Compound, Space group, Theory, Result
VNi6Cu2, P-62m, r²SCAN, minimum nickel–copper bond distance d_min 2.37 Å; minimum vanadium–nickel bond distance d_min 2.38 Å
rhombohedral CsTl2Sc3F12, R-3m, r²SCAN, minimum scandium–fluorine bond distance d_min 1.98 Å; minimum thallium–fluorine bond distance d_min 2.51 Å; minimum cesium–fluorine bond distance d_min 2.99 Å
CaRhZn4, F-43m, r²SCAN, smallest zinc–zinc separation d_min 2.52 Å; minimum rhodium–zinc bond distance d_min 2.98 Å; minimum calcium–zinc bond distance d_min 2.99 Å
monoclinic CdBrF, P21/m, r2SCAN+rVV10, minimum cadmium–fluorine bond distance d_min 2.22 Å; minimum cadmium–bromine bond distance d_min 2.72 Å
monoclinic K4AsH, C2/c, r2SCAN+rVV10, minimum potassium–hydrogen bond distance d_min 2.86 Å; minimum potassium–arsenic bond distance d_min 3.26 Å
tetragonal Ta8Mo, I4/mmm, r²SCAN, minimum tantalum–molybdenum bond distance d_min 2.80 Å; smallest tantalum–tantalum separation d_min 2.83 Å
Cs3K2YF9, P-3m1, r²SCAN, minimum yttrium–fluorine bond distance d_min 2.16 Å; minimum potassium–fluorine bond distance d_min 2.50 Å; minimum cesium–fluorine bond distance d_min 3.33 Å
monoclinic ordered Cs1.5Rb0.5CuAs, Pm, r2SCAN+rVV10, minimum copper–arsenic bond distance d_min 2.31 Å; minimum cesium–copper bond distance d_min 3.56 Å; minimum rubidium–copper bond distance d_min 3.57 Å; minimum cesium–arsenic bond distance d_min 3.62 Å